Simulation summary

[r2SCAN] CaZnGa2Al (space group No. 119): optical reflectivity R at 450 nm = 56 %, optical reflectivity R at 550 nm = 57 %, optical reflectivity R at 633 nm = 50 %, optical reflectivity R at 650 nm = 50 %
[r2SCAN] Hf3Fe2Rh (space group No. 123): optical reflectivity R at 450 nm = 46 %, optical reflectivity R at 550 nm = 48 %, optical reflectivity R at 633 nm = 49 %, optical reflectivity R at 650 nm = 50 %
[r2SCAN] YbAl2Ge2 (space group P-3m1): optical reflectivity R at 450 nm = 47 %, optical reflectivity R at 550 nm = 41 %, optical reflectivity R at 633 nm = 41 %, optical reflectivity R at 650 nm = 41 %
[r2SCAN] CaCo2N2 (space group No. 140): optical reflectivity R at 450 nm = 48 %, optical reflectivity R at 550 nm = 43 %, optical reflectivity R at 633 nm = 42 %, optical reflectivity R at 650 nm = 42 %
[r2SCAN] Sc3Ir5B2 (space group No. 127): optical reflectivity R at 450 nm = 44 %, optical reflectivity R at 550 nm = 51 %, optical reflectivity R at 633 nm = 57 %, optical reflectivity R at 650 nm = 58 %
[r2SCAN] GdPt2 (space group Fd-3m): optical reflectivity R at 450 nm = 62 %, optical reflectivity R at 550 nm = 58 %, optical reflectivity R at 633 nm = 60 %, optical reflectivity R at 650 nm = 60 %
[r2SCAN+rVV10] Au3TiTe4 (space group No. 215): optical reflectivity R at 450 nm = 27 %, optical reflectivity R at 550 nm = 36 %, optical reflectivity R at 633 nm = 46 %, optical reflectivity R at 650 nm = 46 %
[r2SCAN+rVV10] Ca2In5Bi5 (space group No. 12): optical reflectivity R at 450 nm = 66 %, optical reflectivity R at 550 nm = 66 %, optical reflectivity R at 633 nm = 64 %, optical reflectivity R at 650 nm = 64 %
[r2SCAN] MnIr2Zn (space group No. 225): optical reflectivity R at 450 nm = 56 %, optical reflectivity R at 550 nm = 55 %, optical reflectivity R at 633 nm = 57 %, optical reflectivity R at 650 nm = 58 %
[r2SCAN] SrAu (space group P21/m): optical reflectivity R at 450 nm = 32 %, optical reflectivity R at 550 nm = 52 %, optical reflectivity R at 633 nm = 62 %, optical reflectivity R at 650 nm = 62 %
[r2SCAN] HfZrCSe (space group No. 187): optical reflectivity R at 450 nm = 35 %, optical reflectivity R at 550 nm = 44 %, optical reflectivity R at 633 nm = 52 %, optical reflectivity R at 650 nm = 53 %
[r2SCAN] Sc3Pt4Zn4 (space group No. 71): optical reflectivity R at 450 nm = 50 %, optical reflectivity R at 550 nm = 60 %, optical reflectivity R at 633 nm = 63 %, optical reflectivity R at 650 nm = 64 %